We ran GGA-PBEsol on Cd3Be3S5Se (space group P3m1, trigonal) (+2% uniaxial strain along [0001], other dimensions held) and found that its hole mass (harmonic mean over directions) is 0.534 m_e, its energy relative to the unstrained cell is 3.540 meV/atom and its uniaxial stress, positive in tension is 3.089 GPa.
We ran GGA-PBE on BaSnTi2O6 (space group P4mm, tetragonal) and found that its hole mass (harmonic mean over directions) is 0.715 m_e.
When ordered Mg0.5Hg0.5Se (space group Pm, monoclinic) is calculated with DFT-LDA, the hole mass (harmonic mean over directions) is 0.471 m_e.
We ran GGA-PBE on γ-WO3 (+5.4% shear strain between [100] and [010]) (remark: doubtful) and found that its hole mass (harmonic mean over directions) is 1.714 m_e.
We ran GGA-PBE on ScLuO3 (space group P-3m1) and found that its hole mass (harmonic mean over directions) is 0.879 m_e.
We ran GGA-PBE on ordered Ta0.5Nb0.5AsO5 (space group Pm, monoclinic) (remark: doubtful) and found that its hole mass (harmonic mean over directions) is 5.385 m_e.
When CsGeI2Br (space group Pmmm, orthorhombic) (+1% uniaxial strain along [100]) is calculated with GLLB-SC, the hole mass (harmonic mean over directions) is 0.417 m_e.
When Ba2SrTi3O9 (space group Cm) (+0.5% biaxial strain in the (001) plane) is calculated with r2SCAN meta-GGA (remark: doubtful), the hole mass (harmonic mean over directions) is 1.230 m_e.